Simulation summary

Calculations on Mg₃ZrAg₄ in P4/mmm with HSE yield a calculated VBM–CBM gap of 0.00 eV.
With LDA, we obtain for Ti₆Mo₂CuNi₃ in I4mm (remark: doubtful: it includes the strain energy of another functional's geometry) an E_mix (ref. Ti₃MoCu₂ and Ti₃MoNi₂, both P4/mmm) of 2.915 meV atom⁻¹.
Calculations on InAl₂NAs₂ in P3m1 ((0001) in-plane biaxial strain of -3%) with SCAN0 yield an average volume per atom of 18.7 A^3/atom.
With r2SCAN+D3(BJ), we obtain for InN ([11̄00]–[0001] shear strain: +3%) a strain energy of 2.205 meV atom⁻¹ and a shearing stress of 1.516 GPa.